Relaxed structures from a DFT study of these cases:
- the reaction Ag(py)* + pyridine(g) → Ag(py)2* (py = pyridine) at a top Ag atom (originally bonded to 4 Cl) on AgCl(100)
- the reaction Ag* + Cl* → Ag vacancy + AgCl(g) at a top Ag atom (originally bonded to 4 Cl) on AgCl(100)
- a top Ag atom (originally bonded to 4 Cl) carrying 1 py (py = pyridine) on AgCl(100)
- a top Ag atom (originally bonded to 4 Cl) carrying 2 py (py = pyridine) on AgCl(100)

They can include metastable forms and reference structures, such as a clean host or a free molecule. Learned potentials proposed many of the starting structures, and made any amorphous part.

A slab (Ag48C10Cl48H10N2), relaxed in r2SCAN+rVV10 with the first 24 atoms held:
118
Lattice="14.0213 0 0 5.3928 12.9428 0 0 0 27.5" pbc="T T F"
Cl 13.381 0.359 6.003
Cl 8.549 1.81 6.003
Cl 2.591 2.523 6
Cl 11.781 3.973 6.004
Cl 5.829 4.673 6.002
Cl 15.015 6.129 6.002
Cl 9.067 6.83 6.003
Cl 4.235 8.28 6.004
Cl 12.298 8.995 6
Cl 7.466 10.445 6.003
Cl 15.536 11.145 6.001
Cl 10.701 12.6 6.002
Ag 2.151 0.053 6.426
Ag 11.001 1.276 6.421
Ag 5.385 2.205 6.422
Ag 14.23 3.431 6.425
Ag 8.618 4.361 6.425
Ag 3.445 5.585 6.424
Ag 11.858 6.525 6.427
Ag 6.687 7.746 6.421
Ag 15.091 8.678 6.423
Ag 9.914 9.901 6.424
Ag 18.325 10.831 6.424
Ag 13.153 12.059 6.423
Ag 16.224 10.769 8.64
Ag 14.016 0.006 8.682
Ag 8.602 1.086 8.684
Ag 3.244 2.141 8.669
Ag 11.834 3.206 8.67
Ag 15.103 5.37 8.691
Ag 9.74 6.493 8.67
Ag 4.294 7.537 8.676
Ag 12.942 8.586 8.66
Ag 7.542 9.676 8.682
Ag 10.732 11.866 8.68
Ag 6.484 4.3 8.828
Cl 11.265 0.521 9.001
Cl 5.957 1.642 9.027
Cl 14.508 2.683 9.019
Cl 9.192 3.822 9.009
Cl 3.752 4.809 9.021
Cl 12.444 5.917 9
Cl 6.964 6.959 9.023
Cl 15.658 8.097 9.016
Cl 10.199 9.17 9.02
Cl 4.915 10.264 9.005
Cl 13.429 11.28 8.962
Cl 8.084 12.431 9.018
Cl 16.259 10.809 11.409
Cl 13.978 0.05 11.496
Cl 8.616 1.095 11.498
Cl 3.184 2.157 11.491
Cl 11.79 3.256 11.5
Cl 15.07 5.409 11.523
Cl 9.752 6.543 11.467
Cl 4.268 7.55 11.478
Cl 12.913 8.608 11.456
Cl 7.509 9.72 11.5
Cl 10.692 11.911 11.499
Ag 13.426 11.317 11.59
Cl 6.54 4.25 11.692
Ag 11.294 0.541 11.823
Ag 14.526 2.751 11.828
Ag 3.844 4.839 11.752
Ag 12.4 5.957 11.83
Ag 6.981 6.963 11.778
Ag 15.625 8.121 11.835
Ag 5.924 1.655 11.883
Ag 9.138 3.804 11.854
Ag 10.21 9.219 11.871
Ag 4.859 10.232 11.874
Ag 8.029 12.441 11.858
Ag 9.267 0.515 14.049
Ag 12.4 2.43 13.958
Ag 10.072 5.662 13.98
Ag 4.963 6.775 14.006
Ag 16.636 10.075 13.964
Ag 5.819 12.135 14.012
Ag 3.462 1.649 14.088
Ag 13.197 8.064 14.101
Ag 8.029 9.17 14.096
Cl 13.936 11.045 14.133
Ag 11.176 11.368 14.091
Ag 15.193 4.89 14.154
Cl 3.743 4.579 14.432
Cl 7.71 6.65 14.391
Cl 5.139 9.339 14.545
Cl 17.357 12.674 14.543
Cl 5.893 1.006 14.587
Cl 0.919 2.158 14.552
Cl 9.826 2.937 14.581
Cl 12.578 5.322 14.555
Cl 15.644 7.705 14.586
Cl 10.813 8.86 14.597
Cl 8.263 11.729 14.572
Ag 7.94 1.717 16.37
H 5.42 3.465 16.48
N 7.412 3.779 16.914
C 6.137 4.184 16.857
H 4.7 5.738 17.148
H 11.705 12.191 17.074
N 13.722 12.629 17.077
H 15.775 12.866 17.083
C 5.743 5.46 17.232
C 12.697 11.769 17.189
C 14.97 12.149 17.195
H 9.364 4.292 17.339
C 8.341 4.649 17.337
C 12.88 10.415 17.413
C 15.236 10.807 17.408
H 12.019 9.761 17.467
C 14.173 9.92 17.515
H 16.263 10.469 17.464
C 8.028 5.937 17.735
C 6.703 6.351 17.685
H 14.351 8.861 17.652
H 6.429 7.359 17.97
H 8.817 6.606 18.054

A slab (Ag48C10Cl48H10N2), relaxed in r2SCAN+rVV10 with the first 24 atoms held:
118
Lattice="14.0213 0 0 5.3928 12.9428 0 0 0 27.5" pbc="T T F"
Cl 13.381 0.359 6.003
Cl 8.549 1.81 6.003
Cl 2.591 2.523 6
Cl 11.781 3.973 6.004
Cl 5.829 4.673 6.002
Cl 15.015 6.129 6.002
Cl 9.067 6.83 6.003
Cl 4.235 8.28 6.004
Cl 12.298 8.995 6
Cl 7.466 10.445 6.003
Cl 15.536 11.145 6.001
Cl 10.701 12.6 6.002
Ag 2.151 0.053 6.426
Ag 11.001 1.276 6.421
Ag 5.385 2.205 6.422
Ag 14.23 3.431 6.425
Ag 8.618 4.361 6.425
Ag 3.445 5.585 6.424
Ag 11.858 6.525 6.427
Ag 6.687 7.746 6.421
Ag 15.091 8.678 6.423
Ag 9.914 9.901 6.424
Ag 18.325 10.831 6.424
Ag 13.153 12.059 6.423
Ag 8.695 1.032 8.63
Ag 10.79 11.782 8.632
Ag 0.054 0.016 8.688
Ag 3.241 2.145 8.665
Ag 11.835 3.236 8.74
Ag 15.109 5.382 8.719
Ag 9.739 6.428 8.685
Ag 4.272 7.557 8.675
Ag 12.945 8.629 8.685
Ag 7.528 9.7 8.672
Ag 16.202 10.799 8.687
Ag 6.496 4.3 8.781
Cl 11.365 0.535 8.998
Cl 6.002 1.636 8.961
Cl 14.523 2.715 9.035
Cl 3.757 4.807 8.995
Cl 12.488 5.946 9.019
Cl 6.912 6.952 8.995
Cl 15.672 8.095 9.023
Cl 10.175 9.063 8.975
Cl 4.874 10.267 9.016
Cl 13.471 11.281 8.999
Cl 8.138 12.446 9.001
Cl 9.172 3.819 9.054
Cl 8.711 1.057 11.393
Cl 7.481 9.7 11.44
Cl 10.754 11.718 11.373
Cl 0.043 0.046 11.503
Cl 3.238 2.152 11.503
Cl 9.825 6.48 11.506
Cl 12.946 8.683 11.498
Cl 16.194 10.845 11.487
Ag 6.022 1.611 11.569
Cl 11.79 3.259 11.571
Cl 15.145 5.381 11.623
Cl 4.202 7.599 11.558
Cl 6.409 4.36 11.711
Ag 3.797 4.896 11.698
Ag 7.039 6.992 11.668
Ag 12.491 5.938 11.822
Ag 8.157 12.428 11.805
Ag 11.343 0.559 11.856
Ag 14.548 2.685 11.852
Ag 9.08 3.773 11.906
Ag 15.576 8.184 11.867
Ag 10.149 9.12 11.855
Ag 4.856 10.305 11.85
Ag 13.413 11.375 11.869
Ag 4.123 2.951 13.811
Ag 4.797 6.729 13.881
Ag 9.065 0.668 14.066
Cl 6.003 1.113 14.086
Ag 12.689 2.897 14.113
Ag 9.722 5.704 14.1
Ag 13.125 7.935 14.065
Ag 8.046 9.494 14.146
Ag 16.501 10.238 14.116
Ag 11.166 11.567 14.098
Ag 5.505 12.182 14.104
Ag 2.214 5.187 14.156
Cl 7.54 7.059 14.288
Cl 11.934 0.471 14.543
Cl 1.305 2.82 14.506
Cl 4.863 9.544 14.537
Cl 14.131 11.15 14.52
Cl 8.021 11.966 14.464
Cl 9.06 3.144 14.595
Cl 12.239 5.427 14.568
Cl 15.603 7.613 14.605
Cl 10.866 9.133 14.587
Cl 4.692 4.793 15.491
Ag 7.162 3.57 16.644
H 10.007 4.676 16.826
H 8.014 0.656 17.135
C 9.458 5.576 17.079
H 3.133 0.391 17.243
C 4.215 0.402 17.249
C 6.935 0.554 17.183
C 4.889 1.61 17.243
N 6.228 1.692 17.198
H 4.353 2.551 17.244
N 8.125 5.45 17.185
H 11.185 6.833 17.151
H 9.843 11.209 17.168
H 12.349 11.357 17.15
C 10.344 12.169 17.209
C 11.731 12.245 17.193
C 10.112 6.782 17.277
H 6.331 6.4 17.54
C 7.406 6.535 17.496
C 9.36 7.901 17.609
C 7.985 7.774 17.725
H 9.846 8.856 17.762
H 7.355 8.621 17.964

A slab (Ag48C10Cl48H10N2), relaxed in r2SCAN+rVV10 with the first 24 atoms held:
118
Lattice="14.0213 0 0 5.3928 12.9428 0 0 0 27.5" pbc="T T F"
Cl 13.381 0.359 6.003
Cl 8.549 1.81 6.003
Cl 2.591 2.523 6
Cl 11.781 3.973 6.004
Cl 5.829 4.673 6.002
Cl 15.015 6.129 6.002
Cl 9.067 6.83 6.003
Cl 4.235 8.28 6.004
Cl 12.298 8.995 6
Cl 7.466 10.445 6.003
Cl 15.536 11.145 6.001
Cl 10.701 12.6 6.002
Ag 2.151 0.053 6.426
Ag 11.001 1.276 6.421
Ag 5.385 2.205 6.422
Ag 14.23 3.431 6.425
Ag 8.618 4.361 6.425
Ag 3.445 5.585 6.424
Ag 11.858 6.525 6.427
Ag 6.687 7.746 6.421
Ag 15.091 8.678 6.423
Ag 9.914 9.901 6.424
Ag 18.325 10.831 6.424
Ag 13.153 12.059 6.423
Ag 12.967 8.578 8.637
Ag 8.605 1.028 8.677
Ag 3.215 2.156 8.722
Ag 11.785 3.208 8.651
Ag 15.07 5.366 8.705
Ag 9.694 6.384 8.67
Ag 4.284 7.541 8.694
Ag 7.455 9.713 8.666
Ag 16.142 10.773 8.727
Ag 10.741 11.827 8.666
Ag 5.408 12.925 8.719
Ag 6.456 4.354 8.763
Cl 10.197 9.087 8.94
Cl 11.305 0.501 9.002
Cl 5.919 1.629 9.019
Cl 14.49 2.643 8.982
Cl 9.132 3.735 9.029
Cl 3.7 4.808 9.021
Cl 12.43 5.923 9.025
Cl 6.957 7.031 9.001
Cl 15.65 8.085 9.027
Cl 13.405 11.269 8.986
Cl 8.116 12.428 9.019
Cl 4.792 10.32 9.051
Cl 7.464 9.8 11.443
Cl 8.708 1.034 11.473
Cl 11.852 3.304 11.458
Cl 9.623 6.359 11.456
Cl 4.318 7.647 11.481
Cl 12.915 8.577 11.468
Cl 10.81 11.843 11.503
Cl 13.933 0.022 11.634
Cl 3.037 2.073 11.6
Cl 6.385 4.398 11.551
Cl 15.148 5.374 11.567
Ag 10.149 9.098 11.552
Cl 16 10.76 11.582
Ag 5.869 1.738 11.666
Ag 14.468 2.692 11.746
Ag 11.323 0.538 11.8
Ag 3.805 4.833 11.838
Ag 7.03 7.058 11.82
Ag 13.407 11.28 11.779
Ag 8.949 3.687 11.929
Ag 12.343 5.92 11.862
Ag 15.617 8.025 11.87
Ag 4.739 10.253 11.922
Ag 8.124 12.342 11.863
Ag 12.27 2.706 13.947
Ag 13.544 9.035 13.93
Ag 8.601 0.112 14.026
Ag 14.643 4.492 14.037
Ag 11.416 11.562 14.039
Ag 0.96 0.138 14.073
Ag 10.313 6.354 14.08
Ag 4.288 6.813 14.054
Cl 6.405 1.464 14.16
Cl 10.229 8.955 14.151
Ag 7.723 9.446 14.171
Ag 16.831 10.695 14.225
Ag 3.762 1.944 14.264
Cl 9.92 3.852 14.433
Cl 11.105 0.248 14.539
Cl 3.252 4.425 14.519
Cl 12.987 6.424 14.476
Cl 6.786 6.91 14.508
Cl 16.208 8.274 14.52
Cl 5.49 10.626 14.545
Cl 8.84 12.362 14.661
Cl 14.333 2.267 15.304
Cl 13.383 10.945 15.552
Ag 8.437 5.458 16.17
H 5.467 4.73 16.542
N 7.239 3.696 16.769
C 5.904 3.782 16.835
H 8.897 2.49 16.987
N 9.408 7.25 17.014
H 7.616 8.273 17.003
C 7.818 2.53 17.086
H 11.293 6.404 17.061
C 5.105 2.722 17.234
C 10.736 7.323 17.197
C 8.684 8.369 17.165
H 4.03 2.846 17.265
C 7.093 1.424 17.498
C 11.383 8.507 17.511
C 9.253 9.59 17.488
C 5.711 1.522 17.577
H 12.46 8.52 17.609
H 8.624 10.467 17.576
H 7.61 0.5 17.727
C 10.629 9.663 17.653
H 5.112 0.671 17.88
H 11.114 10.608 17.867
